Simulation summary

Formula; Symmetry; Theory; Result
intermetallic CuInBi; #216; DFT (r2SCAN); "Bi 6s-band center vs. EF (occupied states) -11.07 eV; 6p orbital population per Bi atom (occupied states) 3.3; Bi 6p-band center vs. EF (occupied states) -3.42 eV"
intermetallic TiFe₂Zn; #123; DFT (r2SCAN); "distance between the nearest iron and zinc atoms 2.61 angstrom; distance between the nearest titanium and iron atoms 2.61 angstrom"